Formula  Space group  Functional  Remark  Total energy with respect to the R32 structure [meV per atom]
Au5In  P4/mmm  r2SCAN+rVV10  doubtful: it includes the strain energy of another functional's geometry  27.16